Task: estimate the DFT-r2SCAN result for Co₁₁AuGa₂₄ (space group I4/mmm, No. 139) (remark: the magnetic order is undecided).
Answer: largest atom-resolved magnetic moment 0.37 Bohr magnetons, saturation magnetisation μ_0M_s 0.01 T and magnitude of the spin polarisation P at the Fermi energy 4 %